Relaxed structures from a DFT study of a neutral Al atom on Ga's site in clean GaAs(001)-c(4×4)β, strained by −3.0% in its plane

They can include metastable forms and reference structures, such as a clean host or a free molecule. Learned potentials proposed many of the starting structures, and made any amorphous part.

A slab (AlAs62Ga47H12), relaxed in r2SCAN+rVV10 with the first 28 atoms held:
122
Lattice="10.9565 0 0 0 10.9565 0 0 0 32.5" pbc="T T F"
H 3.302 0.563 6
H 8.78 0.563 6
H 4.915 2.176 6
H 10.394 2.176 6
H 0.563 3.302 6
H 6.041 3.302 6
H 3.302 6.041 6
H 8.78 6.041 6
H 4.915 7.654 6
H 10.394 7.654 6
H 0.563 8.78 6
H 6.041 8.78 6
As 4.109 1.37 7.02
As 9.587 1.37 7.02
As 1.37 4.109 7.02
As 6.848 4.109 7.02
As 4.109 6.848 7.02
As 9.587 6.848 7.02
As 1.37 9.587 7.02
As 6.848 9.587 7.02
Ga 0 0 8.461
Ga 5.478 0 8.461
Ga 2.739 2.739 8.461
Ga 8.217 2.739 8.461
Ga 0 5.478 8.461
Ga 5.478 5.478 8.461
Ga 2.739 8.217 8.461
Ga 8.217 8.217 8.461
As 1.384 1.33 9.908
As 6.862 1.33 9.912
As 4.069 4.122 9.914
As 9.548 4.122 9.907
As 1.383 6.809 9.912
As 6.862 6.808 9.906
As 4.069 9.602 9.907
As 9.548 9.601 9.914
Ga 5.438 2.697 11.328
Ga 10.916 2.699 11.318
Ga 5.438 8.177 11.315
Ga 10.918 8.177 11.328
Ga 2.661 5.402 11.401
Ga 8.141 5.402 11.39
Ga 2.663 10.88 11.394
Ga 8.141 10.882 11.402
As 4.061 1.319 12.787
As 9.546 1.329 12.786
As 1.291 4.035 12.831
As 6.782 4.042 12.828
As 4.067 6.809 12.782
As 9.538 6.798 12.785
As 1.304 9.518 12.833
As 6.772 9.51 12.827
Ga 5.418 5.44 14.25
Ga 2.685 2.671 14.253
Ga 8.181 2.686 14.257
Ga 10.881 5.425 14.26
Ga 8.166 8.148 14.253
Ga 2.705 8.161 14.26
Ga 5.408 10.897 14.257
Ga 10.898 10.916 14.256
As 1.318 1.311 15.718
As 6.796 1.312 15.68
As 4.052 4.058 15.683
As 9.527 4.059 15.735
As 1.318 6.79 15.684
As 6.796 6.789 15.716
As 4.052 9.534 15.735
As 9.527 9.534 15.687
Al 5.42 2.678 17.123
Ga 2.672 5.414 17.129
Ga 10.912 8.169 17.122
Ga 8.163 10.906 17.129
Ga 10.909 2.682 17.178
Ga 8.15 5.428 17.191
Ga 5.435 8.155 17.18
Ga 2.676 10.902 17.19
As 4.054 1.348 18.609
As 9.532 1.284 18.605
As 6.771 4.019 18.606
As 1.344 4.052 18.612
As 4.025 6.771 18.595
As 9.564 6.815 18.595
As 1.28 9.528 18.612
As 6.811 9.561 18.603
Ga 8.162 2.657 20.043
Ga 5.342 5.345 20.036
Ga 10.924 5.429 20.039
Ga 2.661 8.154 20.039
Ga 8.243 8.241 20.033
Ga 5.424 10.925 20.043
Ga 2.687 2.686 20.106
Ga 10.893 10.896 20.102
As 6.792 6.794 21.285
As 9.61 3.977 21.44
As 3.975 9.606 21.439
As 1.311 1.313 21.525
As 6.792 1.313 21.538
As 1.314 6.791 21.537
As 4.027 4.028 21.64
As 9.556 9.556 21.64
Ga 8.165 5.419 22.651
Ga 5.419 8.166 22.653
Ga 10.924 2.662 23.033
Ga 2.66 10.922 23.031
Ga 8.267 0.136 23.065
Ga 5.317 2.491 23.064
Ga 2.49 5.316 23.065
Ga 0.137 8.266 23.063
As 6.853 4.151 24.219
As 9.433 6.732 24.219
As 4.151 6.853 24.219
As 6.731 9.433 24.221
As 3.915 1.298 24.644
As 9.668 1.33 24.646
As 1.299 3.916 24.648
As 1.329 9.667 24.646
As 5.882 5.882 25.694
As 7.7 7.7 25.695
As 8.533 3.219 25.758
As 10.364 5.049 25.757
As 3.219 8.534 25.757
As 5.049 10.366 25.758

A slab (AlAs62Ga47H12), relaxed in r2SCAN+rVV10 with the first 28 atoms held:
122
Lattice="10.9565 0 0 0 10.9565 0 0 0 32.5" pbc="T T F"
H 3.302 0.563 6
H 8.78 0.563 6
H 4.915 2.176 6
H 10.394 2.176 6
H 0.563 3.302 6
H 6.041 3.302 6
H 3.302 6.041 6
H 8.78 6.041 6
H 4.915 7.654 6
H 10.394 7.654 6
H 0.563 8.78 6
H 6.041 8.78 6
As 4.109 1.37 7.02
As 9.587 1.37 7.02
As 1.37 4.109 7.02
As 6.848 4.109 7.02
As 4.109 6.848 7.02
As 9.587 6.848 7.02
As 1.37 9.587 7.02
As 6.848 9.587 7.02
Ga 0 0 8.461
Ga 5.478 0 8.461
Ga 2.739 2.739 8.461
Ga 8.217 2.739 8.461
Ga 0 5.478 8.461
Ga 5.478 5.478 8.461
Ga 2.739 8.217 8.461
Ga 8.217 8.217 8.461
As 1.383 1.33 9.908
As 6.861 1.33 9.912
As 4.069 4.122 9.914
As 9.548 4.122 9.907
As 1.383 6.809 9.912
As 6.862 6.808 9.907
As 4.069 9.601 9.908
As 9.548 9.601 9.913
Ga 5.438 2.697 11.328
Ga 10.916 2.699 11.319
Ga 5.439 8.177 11.316
Ga 10.918 8.177 11.328
Ga 2.661 5.402 11.4
Ga 8.141 5.402 11.391
Ga 2.663 10.88 11.393
Ga 8.141 10.882 11.4
As 4.061 1.319 12.788
As 9.542 1.33 12.786
As 1.292 4.037 12.831
As 6.782 4.042 12.83
As 4.068 6.806 12.782
As 9.538 6.798 12.785
As 1.304 9.518 12.832
As 6.773 9.511 12.827
Ga 2.686 2.672 14.253
Ga 8.178 2.687 14.261
Ga 5.419 5.437 14.253
Ga 10.881 5.425 14.261
Ga 8.167 8.149 14.253
Ga 2.706 8.158 14.256
Ga 5.409 10.898 14.257
Ga 10.896 10.917 14.253
As 1.319 1.309 15.714
As 6.796 1.311 15.684
As 4.051 4.058 15.687
As 9.526 4.059 15.736
As 1.318 6.79 15.684
As 6.797 6.788 15.717
As 4.051 9.534 15.731
As 9.528 9.535 15.687
Ga 5.42 2.678 17.124
Ga 2.672 5.415 17.131
Ga 10.913 8.17 17.124
Ga 8.163 10.906 17.131
Ga 10.909 2.681 17.177
Ga 8.15 5.429 17.19
Ga 5.435 8.155 17.178
Al 2.677 10.902 17.187
As 4.054 1.346 18.609
As 9.532 1.284 18.605
As 6.77 4.021 18.602
As 1.344 4.052 18.612
As 4.024 6.773 18.595
As 9.563 6.815 18.594
As 1.282 9.531 18.616
As 6.811 9.561 18.603
Ga 8.158 2.657 20.039
Ga 5.34 5.343 20.033
Ga 10.924 5.429 20.039
Ga 2.659 8.153 20.043
Ga 8.244 8.241 20.033
Ga 5.428 10.928 20.043
Ga 2.692 2.69 20.106
Ga 10.891 10.895 20.106
As 6.793 6.792 21.283
As 9.608 3.977 21.437
As 3.976 9.608 21.439
As 1.314 1.314 21.523
As 6.794 1.314 21.539
As 1.314 6.79 21.539
As 4.028 4.03 21.642
As 9.554 9.556 21.642
Ga 8.165 5.419 22.65
Ga 5.42 8.166 22.65
Ga 10.923 2.663 23.03
Ga 2.66 10.922 23.031
Ga 8.267 0.137 23.067
Ga 5.317 2.491 23.064
Ga 2.49 5.317 23.067
Ga 0.137 8.267 23.064
As 6.854 4.151 24.219
As 9.433 6.731 24.218
As 4.151 6.854 24.218
As 6.731 9.433 24.22
As 3.916 1.299 24.645
As 9.669 1.331 24.646
As 1.298 3.916 24.647
As 1.329 9.667 24.646
As 5.882 5.883 25.694
As 7.7 7.7 25.695
As 8.533 3.219 25.758
As 10.364 5.05 25.757
As 3.22 8.534 25.757
As 5.05 10.365 25.757

A slab (AlAs62Ga47H12), relaxed in r2SCAN+rVV10 with the first 28 atoms held:
122
Lattice="10.9565 0 0 0 10.9565 0 0 0 32.5" pbc="T T F"
H 3.302 0.563 6
H 8.78 0.563 6
H 4.915 2.176 6
H 10.394 2.176 6
H 0.563 3.302 6
H 6.041 3.302 6
H 3.302 6.041 6
H 8.78 6.041 6
H 4.915 7.654 6
H 10.394 7.654 6
H 0.563 8.78 6
H 6.041 8.78 6
As 4.109 1.37 7.02
As 9.587 1.37 7.02
As 1.37 4.109 7.02
As 6.848 4.109 7.02
As 4.109 6.848 7.02
As 9.587 6.848 7.02
As 1.37 9.587 7.02
As 6.848 9.587 7.02
Ga 0 0 8.461
Ga 5.478 0 8.461
Ga 2.739 2.739 8.461
Ga 8.217 2.739 8.461
Ga 0 5.478 8.461
Ga 5.478 5.478 8.461
Ga 2.739 8.217 8.461
Ga 8.217 8.217 8.461
As 1.383 1.33 9.909
As 6.862 1.329 9.911
As 4.069 4.122 9.914
As 9.549 4.121 9.907
As 1.382 6.809 9.911
As 6.862 6.809 9.907
As 4.068 9.603 9.907
As 9.548 9.601 9.914
Ga 5.439 2.695 11.326
Ga 10.917 2.699 11.321
Ga 5.437 8.18 11.313
Ga 10.917 8.177 11.329
Ga 2.659 5.403 11.4
Ga 8.143 5.401 11.388
Ga 2.662 10.881 11.395
Ga 8.141 10.882 11.403
As 4.061 1.319 12.788
As 9.545 1.329 12.789
As 1.293 4.035 12.833
As 6.78 4.042 12.826
As 4.069 6.808 12.779
As 9.537 6.798 12.785
As 1.304 9.519 12.834
As 6.772 9.512 12.829
Ga 2.687 2.67 14.259
Ga 8.179 2.687 14.258
Al 5.42 5.439 14.253
Ga 10.881 5.425 14.26
Ga 8.166 8.148 14.256
Ga 2.706 8.16 14.258
Ga 5.407 10.899 14.26
Ga 10.899 10.916 14.257
As 1.318 1.31 15.719
As 6.796 1.311 15.684
As 4.052 4.06 15.69
As 9.526 4.059 15.736
As 1.319 6.789 15.684
As 6.796 6.788 15.722
As 4.052 9.533 15.736
As 9.527 9.535 15.687
Ga 5.42 2.676 17.124
Ga 2.67 5.413 17.134
Ga 10.913 8.169 17.121
Ga 8.163 10.906 17.131
Ga 10.909 2.682 17.179
Ga 8.152 5.43 17.194
Ga 5.436 8.158 17.184
Ga 2.676 10.902 17.188
As 4.055 1.345 18.607
As 9.532 1.284 18.605
As 6.769 4.02 18.604
As 1.342 4.052 18.615
As 4.024 6.772 18.596
As 9.566 6.815 18.598
As 1.281 9.529 18.612
As 6.812 9.562 18.606
Ga 8.158 2.657 20.04
Ga 5.34 5.343 20.034
Ga 10.925 5.429 20.042
Ga 2.66 8.155 20.04
Ga 8.245 8.241 20.034
Ga 5.426 10.927 20.043
Ga 2.691 2.687 20.103
Ga 10.894 10.896 20.102
As 6.793 6.792 21.284
As 9.607 3.976 21.438
As 3.975 9.608 21.439
As 1.314 1.313 21.523
As 6.793 1.314 21.539
As 1.315 6.792 21.539
As 4.028 4.028 21.641
As 9.557 9.557 21.641
Ga 8.165 5.419 22.652
Ga 5.42 8.166 22.65
Ga 10.924 2.662 23.03
Ga 2.66 10.922 23.031
Ga 8.267 0.136 23.066
Ga 5.318 2.491 23.064
Ga 2.49 5.317 23.066
Ga 0.138 8.267 23.064
As 6.853 4.151 24.219
As 9.433 6.732 24.219
As 4.152 6.853 24.218
As 6.731 9.433 24.219
As 3.916 1.299 24.645
As 9.669 1.33 24.645
As 1.298 3.916 24.647
As 1.329 9.667 24.647
As 5.883 5.883 25.695
As 7.7 7.7 25.695
As 8.533 3.219 25.758
As 10.364 5.049 25.757
As 3.22 8.534 25.757
As 5.05 10.365 25.757

A slab (AlAs62Ga47H12), relaxed in r2SCAN+rVV10 with the first 28 atoms held:
122
Lattice="10.9565 0 0 0 10.9565 0 0 0 32.5" pbc="T T F"
H 3.302 0.563 6
H 8.78 0.563 6
H 4.915 2.176 6
H 10.394 2.176 6
H 0.563 3.302 6
H 6.041 3.302 6
H 3.302 6.041 6
H 8.78 6.041 6
H 4.915 7.654 6
H 10.394 7.654 6
H 0.563 8.78 6
H 6.041 8.78 6
As 4.109 1.37 7.02
As 9.587 1.37 7.02
As 1.37 4.109 7.02
As 6.848 4.109 7.02
As 4.109 6.848 7.02
As 9.587 6.848 7.02
As 1.37 9.587 7.02
As 6.848 9.587 7.02
Ga 0 0 8.461
Ga 5.478 0 8.461
Ga 2.739 2.739 8.461
Ga 8.217 2.739 8.461
Ga 0 5.478 8.461
Ga 5.478 5.478 8.461
Ga 2.739 8.217 8.461
Ga 8.217 8.217 8.461
As 1.385 1.329 9.908
As 6.862 1.33 9.912
As 4.068 4.123 9.913
As 9.548 4.122 9.907
As 1.383 6.808 9.913
As 6.861 6.81 9.906
As 4.069 9.601 9.908
As 9.548 9.599 9.913
Ga 5.436 2.698 11.326
Ga 10.919 2.698 11.317
Ga 5.438 8.178 11.317
Ga 10.918 8.177 11.329
Ga 2.661 5.402 11.403
Ga 8.14 5.403 11.389
Ga 2.663 10.88 11.395
Ga 8.142 10.88 11.4
As 4.061 1.319 12.788
As 9.544 1.332 12.783
As 1.293 4.035 12.833
As 6.782 4.04 12.826
As 4.067 6.808 12.785
As 9.538 6.797 12.785
As 1.304 9.518 12.833
As 6.772 9.513 12.829
Ga 2.687 2.67 14.256
Al 8.18 2.687 14.26
Ga 5.419 5.438 14.251
Ga 10.881 5.425 14.263
Ga 8.167 8.149 14.253
Ga 2.705 8.161 14.261
Ga 5.407 10.899 14.263
Ga 10.898 10.917 14.254
As 1.318 1.311 15.719
As 6.797 1.312 15.688
As 4.052 4.058 15.687
As 9.526 4.058 15.741
As 1.318 6.789 15.684
As 6.797 6.789 15.717
As 4.051 9.533 15.736
As 9.527 9.535 15.687
Ga 5.419 2.678 17.124
Ga 2.673 5.414 17.131
Ga 10.912 8.17 17.121
Ga 8.162 10.904 17.134
Ga 10.911 2.683 17.183
Ga 8.15 5.432 17.194
Ga 5.436 8.155 17.18
Ga 2.676 10.903 17.188
As 4.054 1.347 18.607
As 9.532 1.284 18.606
As 6.769 4.021 18.604
As 1.346 4.053 18.615
As 4.024 6.772 18.595
As 9.564 6.817 18.597
As 1.281 9.529 18.612
As 6.812 9.559 18.605
Ga 8.158 2.657 20.04
Ga 5.34 5.343 20.034
Ga 10.924 5.429 20.04
Ga 2.66 8.155 20.039
Ga 8.244 8.241 20.036
Ga 5.426 10.927 20.041
Ga 2.691 2.688 20.105
Ga 10.894 10.896 20.103
As 6.792 6.791 21.284
As 9.608 3.977 21.438
As 3.975 9.608 21.438
As 1.314 1.313 21.523
As 6.793 1.313 21.538
As 1.315 6.792 21.538
As 4.028 4.029 21.641
As 9.557 9.557 21.641
Ga 8.165 5.419 22.652
Ga 5.42 8.166 22.65
Ga 10.923 2.662 23.03
Ga 2.66 10.922 23.031
Ga 8.267 0.137 23.066
Ga 5.318 2.491 23.064
Ga 2.49 5.317 23.065
Ga 0.138 8.267 23.064
As 6.854 4.151 24.219
As 9.433 6.732 24.219
As 4.151 6.854 24.218
As 6.731 9.433 24.219
As 3.916 1.299 24.645
As 9.669 1.33 24.645
As 1.298 3.916 24.646
As 1.329 9.667 24.647
As 5.882 5.883 25.694
As 7.7 7.7 25.695
As 8.534 3.219 25.758
As 10.364 5.049 25.757
As 3.22 8.534 25.757
As 5.05 10.365 25.757

A slab (AlAs62Ga47H12), relaxed in r2SCAN+rVV10 with the first 28 atoms held:
122
Lattice="10.9565 0 0 0 10.9565 0 0 0 32.5" pbc="T T F"
H 3.302 0.563 6
H 8.78 0.563 6
H 4.915 2.176 6
H 10.394 2.176 6
H 0.563 3.302 6
H 6.041 3.302 6
H 3.302 6.041 6
H 8.78 6.041 6
H 4.915 7.654 6
H 10.394 7.654 6
H 0.563 8.78 6
H 6.041 8.78 6
As 4.109 1.37 7.02
As 9.587 1.37 7.02
As 1.37 4.109 7.02
As 6.848 4.109 7.02
As 4.109 6.848 7.02
As 9.587 6.848 7.02
As 1.37 9.587 7.02
As 6.848 9.587 7.02
Ga 0 0 8.461
Ga 5.478 0 8.461
Ga 2.739 2.739 8.461
Ga 8.217 2.739 8.461
Ga 0 5.478 8.461
Ga 5.478 5.478 8.461
Ga 2.739 8.217 8.461
Ga 8.217 8.217 8.461
As 1.383 1.33 9.908
As 6.863 1.329 9.911
As 4.069 4.122 9.914
As 9.547 4.123 9.907
As 1.383 6.809 9.912
As 6.862 6.809 9.907
As 4.07 9.6 9.907
As 9.548 9.601 9.914
Ga 5.441 2.697 11.325
Ga 10.914 2.7 11.317
Ga 5.438 8.177 11.318
Ga 10.918 8.178 11.329
Ga 2.66 5.403 11.4
Ga 8.141 5.403 11.391
Ga 2.664 10.878 11.391
Ga 8.141 10.882 11.403
As 4.061 1.321 12.784
As 9.545 1.33 12.788
As 1.293 4.033 12.83
As 6.782 4.042 12.83
As 4.067 6.807 12.785
As 9.537 6.799 12.785
As 1.305 9.519 12.833
As 6.772 9.511 12.83
Al 2.687 2.669 14.256
Ga 8.179 2.687 14.26
Ga 5.42 5.438 14.256
Ga 10.881 5.425 14.258
Ga 8.167 8.149 14.254
Ga 2.705 8.161 14.26
Ga 5.406 10.9 14.258
Ga 10.899 10.917 14.258
As 1.319 1.312 15.723
As 6.796 1.311 15.684
As 4.05 4.058 15.691
As 9.527 4.059 15.736
As 1.319 6.789 15.684
As 6.797 6.79 15.717
As 4.052 9.534 15.736
As 9.527 9.534 15.687
Ga 5.423 2.679 17.125
Ga 2.673 5.417 17.134
Ga 10.912 8.169 17.121
Ga 8.163 10.906 17.131
Ga 10.906 2.681 17.182
Ga 8.149 5.428 17.19
Ga 5.435 8.155 17.18
Ga 2.675 10.9 17.192
As 4.056 1.347 18.606
As 9.53 1.284 18.607
As 6.771 4.021 18.605
As 1.344 4.052 18.613
As 4.024 6.774 18.598
As 9.564 6.815 18.595
As 1.28 9.527 18.615
As 6.812 9.56 18.603
Ga 8.158 2.657 20.042
Ga 5.34 5.343 20.034
Ga 10.924 5.429 20.04
Ga 2.66 8.155 20.042
Ga 8.244 8.241 20.033
Ga 5.426 10.927 20.041
Ga 2.691 2.688 20.103
Ga 10.893 10.896 20.104
As 6.793 6.792 21.284
As 9.608 3.977 21.438
As 3.976 9.608 21.439
As 1.314 1.313 21.523
As 6.792 1.313 21.539
As 1.314 6.791 21.539
As 4.027 4.028 21.641
As 9.556 9.556 21.64
Ga 8.165 5.419 22.651
Ga 5.42 8.166 22.65
Ga 10.924 2.662 23.03
Ga 2.66 10.922 23.032
Ga 8.267 0.136 23.066
Ga 5.317 2.491 23.064
Ga 2.49 5.317 23.066
Ga 0.137 8.267 23.064
As 6.853 4.151 24.219
As 9.433 6.731 24.219
As 4.151 6.853 24.218
As 6.731 9.433 24.22
As 3.916 1.299 24.645
As 9.669 1.33 24.645
As 1.299 3.916 24.647
As 1.329 9.667 24.646
As 5.882 5.882 25.694
As 7.7 7.699 25.695
As 8.533 3.219 25.758
As 10.364 5.049 25.757
As 3.22 8.534 25.756
As 5.05 10.365 25.757
